Sn atom dissolved interstitially in amorphous SiOCN with 11% H content, charge state +1, E_F at midgap, averaged over the lowest-energy site of each cell
functional: DFT-r2SCAN
remark: not checked against measurements; the glass is a bond-switching model
solution energy (against bulk Sn): 2.30 eV
solution energy (against a free Sn atom): -0.83 eV

one additional Mo atom in an amorphous SiOₓ network with x = 1.75, charge state +2, E_F at midgap, averaged over the lowest-energy site of each cell
functional: DD-PBE0 on r2SCAN geometries
remark: not checked against measurements; the glass is a bond-switching model
solution energy (against a free Mo atom): 0.63 eV